First-principles data

r²SCAN run on Ca3MgZrO6 (R-3c), (21-31) surface finished: γ_surf = 1.04 J/m2
r²SCAN+rVV10 run on BaIr2Ge2 (I4/mmm), (001) surface finished: γ_surf = 0.96 J/m2
r²SCAN+rVV10 run on WB2S4 (P-6m2), (11-23) surface finished: γ_surf = 1.29 J/m2
r²SCAN+U run on Al₂GeNiO₆ (011) (No. 33) finished: γ_surf = 1.54 J/m2
r²SCAN+rVV10 run on AgAsNa₂ (100) (No. 62) finished: γ_surf = 0.46 J/m2
r²SCAN run on Ga₅IrTi (100) (No. 123) finished: γ_surf = 0.87 J/m2
r²SCAN run on Cu24Al7Te (Pm-3m), (100) surface finished: γ_surf = 1.39 J/m2
r²SCAN run on NiAs-type AsTi (10-11) (No. 194) finished: γ_surf = 1.52 J/m2
r²SCAN+U run on Ca4Fe14O25 (C2), (001) surface finished: γ_surf = 1.25 J/m2
r²SCAN+D4 run on (C16H17ONTe)(C16H17O2N) (P1), (101) surface finished: γ_surf = 0.12 J/m2
GGA-PBEsol run on BaCuSi (P213), (201) surface finished: γ_surf = 0.76 J/m2
r²SCAN+rVV10 run on Li₂Se₂Zn (201) (No. 137) finished: γ_surf = 0.36 J/m2